DFT-PBE run on orthorhombic PbZrO3 (lead(II) zirconate) [Amm2, no. 38] finished: direction-averaged hole mass mh (harmonic mean) = 0.620 m_0
PET-OMAD-S (machine-learned potential) run on orthorhombic ordered NbAs0.25P0.75 [Pmm2, no. 25] finished: mean atomic volume = 16.0 Å³/atom
DFT-PBEsol run on tetragonal ordered Hf0.6Zr0.4O2 [I4/mmm, no. 139], +1.5% (001) biaxial strain finished: theoretical bandgap = 3.23 eV
LAK run on tetragonal Bi2O2Te (bismuth oxytelluride) [I4/mmm, no. 139] finished: ΔEf = -0.95 eV/atom
GFN1-xTB (tight binding) run on tetragonal ordered Sn0.1Si0.4Ge0.5 [I-4, no. 82] (remark: without LO-TO splitting) finished: highest Γ-point phonon frequency = 341 cm^-1
DFT-PBEsol run on tetragonal Hf2Ag [I4/mmm, no. 139] finished: D_calc = 12.97 g/cm³, mean nearest-neighbor separation = 2.969 Å, unit-cell edge length a = 3.174 Å, lattice parameter c = 11.81 Å, ⟨dNN⟩ (Hf site, 12-fold coordination) = 3.054 Å
PET-OMAD-S (machine-learned potential) run on monoclinic Al2TaBiO8 [P2, no. 3] finished: mean atomic volume = 10.4 Å³/atom
TPSS run on BaCaTiZrO6 [F-43m], on the lattice of SrCaTiZrO6 finished: theoretical bandgap = 2.55 eV
DFT-PBEsol run on trigonal CaMn2Sb2 [P-3m1, no. 164], pressure: 6 GPa finished: theoretical bandgap = 0.00 eV
DFT-PBE run on monoclinic AlGaNP [Pm, no. 6], [001], [100] shear strain component = +2.25% finished: lowest ω_opt(Γ) (< 0 if imaginary) = 58.52 cm^-1
HSE06@PBE run on LiF [Fm-3m] finished: theoretical bandgap = 11.44 eV; vs experiment: band gap 13.6 eV (direct, at zone centre)
DFT-HSE06 run on tetragonal BaMn2As2 (barium manganese arsenide) [I4/mmm, no. 139] finished: net spin moment = 0.00 μB/atom
DFT-PBE run on SnGeAs2 [P3m1] (remark: doubtful: it includes the strain energy of another functional's geometry) finished: ΔEf = 0.03 eV/atom
DFT-PBEsol run on Ge7Sn5 [R3] finished: theoretical bandgap = 0.00 eV
DFT-PBE run on Sc2In3BN6 [Cm] finished: theoretical bandgap = 0.86 eV
DFT-PBEsol run on trigonal Mg2AsCl [P3m1, no. 156] (remark: doubtful) finished: direction-averaged hole mass mh (harmonic mean) = 0.297 m_0